Simulation summary

PBEsol on HSE06 geometries predicts that the Au_Ga defect in zinc-blende GaP (space group F4̄3m, cubic) (charge -1, spin 1/2, about Cs symmetry, nucleus: P with 4 Ga at 2.35 to 2.37 Å, 3.84 Å from the atom with the most spin) has an integrated spin magnetization in the atom's Voronoi volume of 0.018 electrons.
r²SCAN predicts that the B_Ga–Sc_Ga center in wurtzite GaN (space group P6₃mc, hexagonal) (charge 0, Cs symmetry, local vibrational mode: the 6th highest of 6, mainly a stretch of N-B, in a phonon gap) (remark: its lab check passed, but had no case like this) has a ¹¹B→¹⁰B isotope shift of the harmonic frequency for the defect's B atom of 10.4 1/cm.
DD-PBE0 on r2SCAN geometries predicts that an interstitial Ni in phosphosilicate glass, one P to every eight Si (Fermi energy at midgap) (remark: not checked against measurements; the glass is a bond-switching model) has an energetically favoured charge state of 1 e.
LAK ΔSCF on r2SCAN geometries gives an added C atom (bonded to 5 Mo at 1.96 to 2.50 Å; 0.3 Å outside the electrode's outer plane) at interstitial C (0.3 Å outside the electrode's outer plane) in a stack of amorphous SiO₂ sandwiched between Mo(110) electrodes with 1.8 additional O atoms/nm² (remark: atoms' shifts narrowly missed their lab check; one small model of the interface; the stack has a lower, rebuilt form; the oxide's binding energies are probably too high) a C 1s core-electron binding energy (CEBE) from the Fermi level, with one-line calibration to experiment of 282.69 eV.
r²SCAN gives Ag replacing Si at the 90° Lomer dislocation in Si (space group Fd3̄m, cubic) (Burgers vector 1/2⟨110⟩, line along ⟨110⟩, glide plane (001), core structure: 5/7 ring, one defect per 15.4 Å of line) (remark: this method missed its lab check; may be much too strong, as the cell's other dislocations add to the shear; the crystal between the cell's cores is strongly sheared) an E_b to the dislocation (E_b > 0 attractive), E_F at midgap, q_core = -1, q_bulk = 0 of 1.34 eV, a segregation energy to the dislocation for charge state 0, sign chosen so that positive means attraction of 1.16 eV and a segregation energy to the dislocation for charge state -1, sign chosen so that positive means attraction of 1.50 eV.
ωB97M-V/SMD//B3LYP-D4 predicts that the attack of HF(aq) that breaks the Si–N bond of SiF₃-NHSiH₃ (a cluster representing silicon nitride) (no additional explicit H2O molecules, 1 mol/L etchant, associative route) (remark: this method missed its lab check; no saddle was found, so a constrained structure stands in for it) has a Gibbs energy at 25 °C of the second transition state, where the silicon–nitrogen bond breaks, referenced to infinitely separated reactants of -13.9 kJ mol⁻¹.
rev-vdW-DF2 predicts that HCOOH* → CHOH* + O* on Ru(0001) precovered with 9.8 O/nm² (simulation cell of 1.02 nm² in the surface plane) (remark: this method missed its lab check on clean surfaces' barriers; the barrier may be too high, as the path starts above the reactants' lowest state) has an energy barrier for the surface reaction from the adsorbed initial state of 1.37 eV, an activation barrier for the back reaction starting from separately adsorbed products of 0.79 eV, a saddle-point energy with respect to the gaseous reactant of 0.45 eV and a transition-state destabilisation relative to the clean surface, both energies referenced to the gas (positive = less stable) of 0.71 eV.
PBEsol ΔSCF on r2SCAN+rVV10 geometries gives a surface O atom (bonded to 3 Ga, and to Al of the adsorbate; 0.1 Å above the adsorbate-free surface's top heavy atom) beside reacted AlMe2(OiPr) (split into C4H10AlO (on Ga and O) and CH3 (on Ga)) on clean β-Ga₂O₃(010) slab (at a coverage of 0.73/nm²) (remark: its lab check passed, but had no case like this; the surface is metastable, as it has a lower form; other products may be lower) an E_B(O 1s) (adsorbate-free surface E_vac = 0, calibrated to one experimental line) of 536.53 eV and an O 1s CLS relative to the substrate component of 0.10 eV.
DD-PBE0 on HSE06 geometries predicts that the Sc_Hf–Si_Hf center in monoclinic HfO₂ (space group P2₁/c, monoclinic) (charge 0, spin 1/2, about C1 symmetry, nucleus: Sc with 6 O at 2.05 to 2.27 Å, part of the defect, 3.04 Å from the atom with the most spin) (remark: transition-metal guests' couplings missed their lab check; a lower, rearranged state exists) has an isotropic ⁴⁵Sc hyperfine coupling constant A_iso of 0.42 MHz and an axial anisotropic part b of the scandium-45 hyperfine tensor (A∥ = a + 2b) of 0.81 MHz.
PBEsol gives Ba-doped antipolar orthorhombic Pbca Hf₀.₅Zr₀.₅O₂ with 3.12% Ba on the cation sites and 1.56% charge-compensating O vacancies on the O sites (polar-phase (111) in-plane lattice, ε_∥ = -2%, this phase in its lowest-energy epitaxial orientation, single quasirandom Zr₁₆Hf₁₅BaO₆₃ supercell) (remark: not checked against measurements) an energy referenced to the polar Pca21 film of -25.8 meV per formula unit.
r²SCAN predicts that the 13 O atoms (those within 4 Å of the defect) at an O vacancy holding one H (charge -1; as H on metal; the missing O was bonded to 2 In and 1 Ga; nearest metals Ga at 2.0 Å, In at 2.4 Å, In at 2.4 Å, Zn at 3.1 Å and Ga at 3.1 Å) in a-InGaZnO (In:Ga:Zn = 2:1:3) (remark: not checked against measurements; a learned potential made the glass; it may ionize in a larger cell; metals trap two of the electrons, and in HSE06 such forms are almost never as stable as charge +1; includes a lasting rearrangement of the glass; without the cell's charged background, about 0.2 eV higher per unit of positive charge) has an average defect-induced change in the initial-state O 1s binding energy of the same atoms of -0.02 eV.
r²SCAN gives an excess Ga atom in non-crystalline Cu₅₀Zr₅₀ (initially placed in the largest voids and relaxed, averaged over sites) (remark: not checked against measurements; a learned potential made the glass; other atoms move most in some hops) a solution energy at the saddle point of the lowest-barrier hop, relative to bulk Ga of 0.12 eV.